Calculated properties

Formula & System & Theory & Remark & Total magnetic moment per cell [μ_B] \\
\hline
A15 AlV3 & titanium-on-aluminum substitution, 1 out of 8 & SOGGA & doubtful & 0.001 \\